With DFT-r2SCAN, we obtain for Hf₂Na₄Ge₃O₁₂ (#167) an energy spacing of the two uppermost valence bands of 0.01 eV. With r²SCAN+rVV10, we obtain for Al₅Sb₃Se₃ (#25) an energy spacing of the two uppermost valence bands of 0.56 eV. Calculations on TaRbCs₂Po₄ (#121) with r²SCAN+rVV10 yield an energy spacing of the two uppermost valence bands of 0.00 eV. With DFT-r2SCAN, we obtain for ordered NaMgAs₀.₅P₀.₅ (#99) an energy spacing of the two uppermost valence bands of 0.00 eV. With DFT-r2SCAN, we obtain for RaOHCl (#62) an energy spacing of the two uppermost valence bands of 0.00 eV. Calculations on Ga₂SeS₂ (#44) with DFT-r2SCAN yield an energy spacing of the two uppermost valence bands of 1.74 eV. With r²SCAN+rVV10, we obtain for C₁₄H₁₂ClNO (#7) an energy spacing of the two uppermost valence bands of 0.00 eV. Calculations on ZrSc₃Ag₃S₈ (#166) with DFT-r2SCAN yield an energy spacing of the two uppermost valence bands of 0.00 eV. With r²SCAN+rVV10, we obtain for TaOI2Br (C2/m) an energy spacing of the two uppermost valence bands of 0.07 eV. Calculations on KSi₂P₃ (#15) with DFT-r2SCAN yield an energy spacing of the two uppermost valence bands of 0.00 eV. With DFT-r2SCAN, we obtain for DyNaS₂ (#166) an energy spacing of the two uppermost valence bands of 0.00 eV. Calculations on ordered K₀.₅Na₀.₅AgI₂ (#23) with r²SCAN+rVV10 yield an energy spacing of the two uppermost valence bands of 0.92 eV. With r²SCAN+rVV10, we obtain for TlNa₃As₂ (#72) an energy spacing of the two uppermost valence bands of 0.00 eV. With r²SCAN+rVV10, we obtain for C11H9NO2 (P-1) an energy spacing of the two uppermost valence bands of 0.01 eV. Calculations on TmKCs₂F₆ (#225) with DFT-r2SCAN yield an energy spacing of the two uppermost valence bands of 0.00 eV. Calculations on BiSF (#194) with DFT-r2SCAN yield an energy spacing of the two uppermost valence bands of 0.00 eV. With DFT-r2SCAN, we obtain for MgCd3O4 (Pmmm) an energy spacing of the two uppermost valence bands of 0.02 eV. Calculations on Na2AgNbS4 (I-42m) with DFT-r2SCAN yield an energy spacing of the two uppermost valence bands of 0.00 eV. With DFT-r2SCAN, we obtain for HgAg₂GeS₄ (#7) an energy spacing of the two uppermost valence bands of 0.00 eV. With r²SCAN+rVV10, we obtain for Ba₅Sb₂OS (#123) an energy spacing of the two uppermost valence bands of 0.00 eV. With DFT-r2SCAN, we obtain for CdSbS₂Cl (#62) an energy spacing of the two uppermost valence bands of 0.00 eV. With DFT-r2SCAN, we obtain for Al₂CaAs₂ (#166) an energy spacing of the two uppermost valence bands of 1.41 eV. Calculations on Pb₃RaF₈ (#139) with DFT-r2SCAN yield an energy spacing of the two uppermost valence bands of 0.00 eV. With r²SCAN+rVV10, we obtain for ordered In₀.₅Ga₀.₅Br₂ (#13) an energy spacing of the two uppermost valence bands of 0.04 eV. With DFT-r2SCAN, we obtain for Y₃Si₅ON₉ (#57) an energy spacing of the two uppermost valence bands of 0.13 eV. With r²SCAN+rVV10, we obtain for Cs2PtCl3F (Amm2) an energy spacing of the two uppermost valence bands of 0.02 eV. With DFT-r2SCAN, we obtain for Cu2MgF8 (P21/c) an energy spacing of the two uppermost valence bands of 0.00 eV. Calculations on HfLa₃Tl₃S₈ (#166) with r²SCAN+rVV10 yield an energy spacing of the two uppermost valence bands of 0.29 eV. With r²SCAN+rVV10, we obtain for C₁₄H₆N₂O₄ (#2) an energy spacing of the two uppermost valence bands of 0.19 eV.